First-principles data

When YPoBr (space group Pmmn) is calculated with r2SCAN+rVV10, the nearest neighbours (Y–Br) is 2.82 Å and the nearest neighbours (Y–Po) is 3.12 Å.
When LaGa₄ (space group I4/mmm) is calculated with r2SCAN meta-GGA, the electrons per atom (filled shells, Ga 4p) is 2.1 and the band centre from the Fermi level (filled shells, Ga 4p) is -3.84 eV.
We ran r2SCAN+rVV10 on C13H11BrO5 (space group P-1) and found that its distance to the next valence band is 0.01 eV.
We ran r2SCAN+rVV10 on HAsO3 (space group P21/c) and found that its electron mass (at 6° from c) is 0.41 m_e, its electron mass (along b) is 0.59 m_e and its electron mass (at 6° from the normal to the bc plane) is 0.67 m_e.
When BaCu2TiS4 (space group I222) is calculated with r2SCAN meta-GGA, the mean electron effective mass is 1.60 electron masses.
When Sr2Pd21As6 (space group Fm-3m) is calculated with r2SCAN meta-GGA, the mean Bader basin volume (Sr) is 16.9 Å³, the mean Bader basin volume (Pd) is 17.6 Å³ and the mean Bader basin volume (As) is 13.4 Å³.
We ran r2SCAN meta-GGA on BaAlSn (space group P63/mmc) and found that its shear modulus is 29.9 GPa, its Young's modulus is 71.9 GPa, its Poisson ratio is 0.20, its density is 4.81 g/cm³, its hydrostatic bulk modulus is 38.3 GPa and its universal anisotropy index is 0.35.
We ran r2SCAN meta-GGA on Sr₂ScSbO₆ (space group C2/m) and found that its nearest neighbours (Sb–O) is 1.98 Å, its nearest neighbours (Sc–O) is 2.09 Å and its nearest neighbours (Sr–O) is 2.54 Å.
We ran r2SCAN meta-GGA on ScTi₂Pt₃ (space group P2/m) and found that its calculated band gap is 0.00 eV.
When AuCd-type NbPt is calculated with r2SCAN meta-GGA, the hydrostatic bulk modulus is 227 GPa.
We ran r2SCAN+rVV10 on RbTlTcCl6 (space group P-31c) and found that its mean Bader charge (Rb) is 0.89 e, its mean Bader charge (Tl) is 0.79 e, its mean Bader charge (Tc) is 1.73 e and its mean Bader charge (Cl) is -0.57 e.
We ran r2SCAN meta-GGA on Pd₅Ag₄Au (space group P4/mmm) (remark: metallic, and in good metals electrons carry most of the heat) and found that its bulk over shear modulus is 3.33, its longitudinal sound speed is 4.12 km/s, its transverse sound speed is 1.91 km/s, its mean sound speed is 2.15 km/s, its Debye temperature is 254 K and its minimum lattice thermal conductivity is 0.69 W/(m K).
We ran r2SCAN shifted to the HSE06 gap on CdBeSe2 (space group Pmc21) and found that its refractive index at long wavelengths is 2.44, its electronic permittivity is 5.93, its refractive index at 589 nm is 2.58, its birefringence at long wavelengths is 0.080, its birefringence at 589 nm is 0.084 and its onset of direct absorption at 1 per μm is 2.69 eV.
We ran r2SCAN meta-GGA on Ba3NbO6 (space group P1) and found that its field gradient Vzz (Nb) is 5.12 ×10²¹ V/m², its field gradient's asymmetry (Nb) is 0.90, its quadrupole coupling size (Nb) is 39.6 MHz and its highest NQR line (Nb) is 6.14 MHz.
We ran r2SCAN meta-GGA on AgCrSnSe₂S₂ (space group Imm2) and found that its bulk over shear modulus is 2.61, its longitudinal sound speed is 4.46 km/s, its transverse sound speed is 2.25 km/s, its mean sound speed is 2.52 km/s, its Debye temperature is 267 K and its minimum lattice thermal conductivity is 0.63 W/(m K).
We ran r2SCAN meta-GGA on Pd₂AuIn₂ (space group Cmc2₁) and found that its volume is 18.1 Å³ per atom.